Crystal & Space group & Case & Method & Result & measured \\
\hline
rock-salt InN & Fm-3m & on the lattice of ZrN & DFT (PBEsol) & isotropic shear modulus μ (Hill approximation) 127.7 GPa; VRH-averaged elastic modulus E 325.9 GPa; C11 402.6 GPa; C12 162.5 GPa; C44 133.1 GPa & - \\
FeGaO₃ & R32 & - & MACE-MPA-0 (machine-learned potential) & isotropic shear modulus μ (Hill approximation) 66.23 GPa; VRH-averaged elastic modulus E 171.2 GPa & - \\
Hf₂Fe₄InAs & R3̄m & - & MACE-MPA-0 (machine-learned potential) & isotropic shear modulus μ (Hill approximation) 55.62 GPa; VRH-averaged elastic modulus E 146.5 GPa; C11 214.0 GPa; C12 100.2 GPa; C13 80.70 GPa; C33 249.1 GPa & - \\
rhombohedral Sb₂Se₃ & - & - & PBE+D3(BJ) & isotropic shear modulus μ (Hill approximation) 26.49 GPa; VRH-averaged elastic modulus E 65.55 GPa; C11 94.16 GPa; C12 25.57 GPa; C13 25.88 GPa; C33 48.95 GPa & - \\
SrTi₂Si₂ & P3̄m1 & - & PET-OMat-S (machine-learned potential) & isotropic shear modulus μ (Hill approximation) 16.42 GPa; VRH-averaged elastic modulus E 44.93 GPa; C11 76.70 GPa; C12 60.05 GPa; C13 39.13 GPa; C33 83.38 GPa & - \\
cubic SrF₂ & - & - & DFT (PBE) & isotropic shear modulus μ (Hill approximation) 32.01 GPa; VRH-averaged elastic modulus E 82.51 GPa; C11 116.6 GPa; C12 39.35 GPa; C44 28.23 GPa & shear modulus = 34.6 GPa (fluorite, single crystal), Young's modulus = 90 GPa (cubic, polycrystal, 293 K), C11 = 125 GPa (single crystal, 298 K, adiabatic), C12 = 43.05 GPa (fluorite, single crystal, 300 K, ultrasonic), C44 = 31.9 GPa (single crystal, 298 K, adiabatic) \\
BiSc2InN4 & P4/mmm & - & SevenNet-0 (machine-learned potential) & isotropic shear modulus μ (Hill approximation) 81.21 GPa; VRH-averaged elastic modulus E 211.1 GPa; C11 301.1 GPa; C12 94.60 GPa; C13 118.3 GPa; C33 318.6 GPa & - \\
ScYN₂ & C2/m & - & PET-OMAD-S (machine-learned potential) & isotropic shear modulus μ (Hill approximation) 132.0 GPa; VRH-averaged elastic modulus E 314.7 GPa & - \\
Sc₄GaN₅ & R3̄m & - & PET-MAD-S 1.6 (machine-learned potential) & isotropic shear modulus μ (Hill approximation) 137.3 GPa; VRH-averaged elastic modulus E 338.8 GPa; C11 427.4 GPa; C12 123.1 GPa; C13 94.63 GPa; C33 431.6 GPa & - \\
In₂AlN₃ & Immm & - & DFT (r2SCAN) & isotropic shear modulus μ (Hill approximation) 124.5 GPa; VRH-averaged elastic modulus E 310.9 GPa; polycrystalline Poisson's ratio ν (Hill average) 0.249; longitudinal wave speed c_L in a polycrystal 7.131 km/s; S-wave velocity of the polycrystalline material 4.122 km/s & - \\
Ca₃Ru₂O₇ & I4/mmm & - & SevenNet-0 (machine-learned potential) & isotropic shear modulus μ (Hill approximation) 38.50 GPa; VRH-averaged elastic modulus E 106.5 GPa; C11 189.1 GPa; C12 122.3 GPa; C13 129.8 GPa; C33 235.4 GPa & - \\
TiNbN₂ & Imma & - & MACE-MPA-0 (machine-learned potential) & isotropic shear modulus μ (Hill approximation) 120.5 GPa; VRH-averaged elastic modulus E 316.6 GPa; polycrystalline Poisson's ratio ν (Hill average) 0.314; longitudinal wave speed c_L in a polycrystal 8.052 km/s; S-wave velocity of the polycrystalline material 4.194 km/s; Θ_D (elastic) 643.6 K & - \\
In₂PAs & Pm & Pm-ordered, unlike-pair fraction 44% & PET-OMAD-S (machine-learned potential) & isotropic shear modulus μ (Hill approximation) 27.92 GPa; VRH-averaged elastic modulus E 72.34 GPa; polycrystalline Poisson's ratio ν (Hill average) 0.295; empirical Vickers hardness estimate 4.216 GPa; longitudinal wave speed c_L in a polycrystal 4.300 km/s; S-wave velocity of the polycrystalline material 2.317 km/s & - \\
ZnHg₃Se₄ & P4̄3m & - & DFT (PBE) & isotropic shear modulus μ (Hill approximation) 15.99 GPa; VRH-averaged elastic modulus E 42.95 GPa; C11 57.56 GPa; C12 39.66 GPa; C44 23.57 GPa; polycrystalline Poisson's ratio ν (Hill average) 0.343 & - \\
FeCoPtNi & Pmmm & - & EAM (force field) & isotropic shear modulus μ (Hill approximation) 51.75 GPa; VRH-averaged elastic modulus E 142.1 GPa; polycrystalline Poisson's ratio ν (Hill average) 0.372; longitudinal wave speed c_L in a polycrystal 4.416 km/s; S-wave velocity of the polycrystalline material 1.992 km/s; Θ_D (elastic) 294.3 K & - \\
Ca2TiSnO6 & P4/mmm & - & rigid-ion Morse (force field) & isotropic shear modulus μ (Hill approximation) 98.54 GPa; VRH-averaged elastic modulus E 247.2 GPa; C11 302.4 GPa; C12 104.3 GPa; C13 99.02 GPa; C33 300.7 GPa & - \\